crystal; system; theory; remark; result
a free-standing (011) film of 8 cation layers cut from polar orthorhombic (Pca21) Hf0.5Zr0.5O2; polar axis c, Hf and Zr in alternate planes, with 1 × (O²⁻ added on the positive face and O²⁻ taken off on the negative face) per 37 Å² cell; r2SCAN+rVV10; "not checked against measurements; it may have no barrier to the lower form; only metastable; the k-mesh can miss a band edge"; "ionisation energy (polarization's positive face) 6.92 eV; ionisation energy (polarization's negative face) 5.46 eV; electron affinity (polarization's positive face) 3.20 eV; electron affinity (polarization's negative face) 1.74 eV; computed band gap (counting any surface states) 3.72 eV"
a free-standing (-111) film of 5 cation layers cut from monoclinic (P21/c) ZrO2; with 4 HF taken up on each face per 44 Å² cell; one-shot HSE06 on r2SCAN+rVV10 orbitals and geometries; "not checked against measurements; sensitive to the arrangement of H; the k-mesh can miss a band edge"; "ionisation energy (mean of both faces) 7.54 eV; electron affinity (mean of both faces) 2.07 eV; computed band gap (counting any surface states) 5.47 eV"
isolated TiO2(001) slab of 7 cation planes built from the α-PbO2-like Pbcn phase; clean slab, indexed to a 4.5 × 5.5 × 4.9 Å bulk cell; one-shot HSE06 on r2SCAN+rVV10 orbitals and geometries; "not checked against measurements; the k-mesh can miss a band edge"; ionisation energy (mean of both faces) 7.95 eV
free-standing (011) slab of monoclinic (P21/c) HfO2 with 8 cation layers; relaxed in-plane lattice parameters, as-cut surface areas, clean surfaces; r2SCAN+rVV10; "the same calculation in HSE06 missed its lab check; the k-mesh can miss a band edge"; ionisation energy (from the bulk band edge, mean of both faces) 6.45 eV
free-standing α-Ga2O3 in the corundum structure (R-3c, (11-20) slab, thickness = 6 cation layers); indexed with a = 5.0 Å, b = 5.0 Å, c = 13.4 Å, coverage of 2 HF per 39 Å² on each surface; one-shot HSE06 on r2SCAN+rVV10 orbitals and geometries; "this method missed its lab check; sensitive to the arrangement of H; the k-mesh can miss a band edge"; ionisation energy (from the bulk band edge, mean of both faces) 8.94 eV
a free-standing (0001) film of 4 cation layers cut from hexagonal (P-3m1) La2O3; indexed on a 3.9 × 3.9 × 6.1 Å cell, 2×2 cell, with 5 H2O taken up on each face per 53 Å² cell; one-shot HSE06 on r2SCAN+rVV10 orbitals and geometries; "not checked against measurements; the film left that phase as it relaxed, and what it became depends on the search; the phase may yet survive in DFT; sensitive to the arrangement of H; the k-mesh can miss a band edge"; "ionisation energy (mean of both faces) 6.04 eV; electron affinity (mean of both faces) 0.94 eV; computed band gap (counting any surface states) 5.09 eV"